At the r2SCAN meta-GGA level, YNiRh2 in #166 shows a reflectivity at 450 nm of 61 %, a reflectivity at 550 nm of 63 %, a reflectivity at 633 nm of 70 % and a reflectivity at 650 nm of 70 %. At the r2SCAN meta-GGA level, Sr2Ag4Ga3Al in #115 shows a reflectivity at 450 nm of 65 %, a reflectivity at 550 nm of 73 %, a reflectivity at 633 nm of 75 % and a reflectivity at 650 nm of 75 %. At the r2SCAN meta-GGA level, AgAu4Bi in #216 shows a reflectivity at 450 nm of 46 %, a reflectivity at 550 nm of 55 %, a reflectivity at 633 nm of 54 % and a reflectivity at 650 nm of 54 %. According to r2SCAN meta-GGA, NbV2Ru in #123 has a reflectivity at 450 nm of 59 %, a reflectivity at 550 nm of 64 %, a reflectivity at 633 nm of 68 % and a reflectivity at 650 nm of 69 %. At the r2SCAN meta-GGA level, Ag7In2Ga2 in #12 shows a reflectivity at 450 nm of 75 %, a reflectivity at 550 nm of 78 %, a reflectivity at 633 nm of 78 % and a reflectivity at 650 nm of 78 %. According to r2SCAN meta-GGA, Hf6RhGa2 in #189 has a reflectivity at 450 nm of 49 %, a reflectivity at 550 nm of 50 %, a reflectivity at 633 nm of 50 % and a reflectivity at 650 nm of 50 %. According to r2SCAN meta-GGA, Sc4Pd2In5 in #10 has a reflectivity at 450 nm of 47 %, a reflectivity at 550 nm of 54 %, a reflectivity at 633 nm of 58 % and a reflectivity at 650 nm of 58 %. At the r2SCAN meta-GGA level, Nb5Mo4Au in #123 shows a reflectivity at 450 nm of 56 %, a reflectivity at 550 nm of 58 %, a reflectivity at 633 nm of 65 % and a reflectivity at 650 nm of 66 %. According to r2SCAN meta-GGA, Ni3Al2 in #194 has a reflectivity at 450 nm of 56 %, a reflectivity at 550 nm of 63 %, a reflectivity at 633 nm of 69 % and a reflectivity at 650 nm of 69 %. At the r2SCAN meta-GGA level, BaNiRuAs2 in I-4m2 shows a reflectivity at 450 nm of 36 %, a reflectivity at 550 nm of 36 %, a reflectivity at 633 nm of 44 % and a reflectivity at 650 nm of 45 %. According to r2SCAN meta-GGA, La2InSn8 in #123 has a reflectivity at 450 nm of 69 %, a reflectivity at 550 nm of 71 %, a reflectivity at 633 nm of 71 % and a reflectivity at 650 nm of 72 %. At the r2SCAN meta-GGA level, MgAl2 in #194 shows a reflectivity at 450 nm of 85 %, a reflectivity at 550 nm of 84 %, a reflectivity at 633 nm of 85 % and a reflectivity at 650 nm of 85 %. According to r2SCAN meta-GGA, Ag2Se in #63 has a reflectivity at 450 nm of 41 %, a reflectivity at 550 nm of 36 %, a reflectivity at 633 nm of 37 % and a reflectivity at 650 nm of 37 %. At the r2SCAN meta-GGA level, La2Pd4ZnP3 in #115 shows a reflectivity at 450 nm of 41 %, a reflectivity at 550 nm of 42 %, a reflectivity at 633 nm of 47 % and a reflectivity at 650 nm of 47 %. At the r2SCAN meta-GGA level, ordered Mg0.5Zn1.5Cu in #63 shows a reflectivity at 450 nm of 75 %, a reflectivity at 550 nm of 80 %, a reflectivity at 633 nm of 78 % and a reflectivity at 650 nm of 78 %. According to r2SCAN+rVV10, BaNiSb2 in #42 has a reflectivity at 450 nm of 40 %, a reflectivity at 550 nm of 44 %, a reflectivity at 633 nm of 52 % and a reflectivity at 650 nm of 52 %. According to r2SCAN meta-GGA, RuAl6 in #63 has a reflectivity at 450 nm of 60 %, a reflectivity at 550 nm of 60 %, a reflectivity at 633 nm of 59 % and a reflectivity at 650 nm of 59 %. According to r2SCAN meta-GGA, YRu4P12 in #204 has a reflectivity at 450 nm of 43 %, a reflectivity at 550 nm of 43 %, a reflectivity at 633 nm of 45 % and a reflectivity at 650 nm of 45 %. At the r2SCAN meta-GGA level, Rh2AuSi in #123 shows a reflectivity at 450 nm of 55 %, a reflectivity at 550 nm of 58 %, a reflectivity at 633 nm of 57 % and a reflectivity at 650 nm of 56 %. According to r2SCAN meta-GGA, BaInGa in #187 has a reflectivity at 450 nm of 47 %, a reflectivity at 550 nm of 33 %, a reflectivity at 633 nm of 30 % and a reflectivity at 650 nm of 35 %. At the r2SCAN meta-GGA level, V3MoRu2 in #123 shows a reflectivity at 450 nm of 63 %, a reflectivity at 550 nm of 61 %, a reflectivity at 633 nm of 60 % and a reflectivity at 650 nm of 60 %. At the r2SCAN meta-GGA level, Pa2Pt4BeSi3 in P-4m2 shows a reflectivity at 450 nm of 41 %, a reflectivity at 550 nm of 54 %, a reflectivity at 633 nm of 58 % and a reflectivity at 650 nm of 56 %. According to r2SCAN meta-GGA, CuAg2In4 in #12 has a reflectivity at 450 nm of 80 %, a reflectivity at 550 nm of 80 %, a reflectivity at 633 nm of 80 % and a reflectivity at 650 nm of 80 %. At the r2SCAN meta-GGA level, Nb2MoRh in #123 shows a reflectivity at 450 nm of 58 %, a reflectivity at 550 nm of 67 %, a reflectivity at 633 nm of 70 % and a reflectivity at 650 nm of 71 %.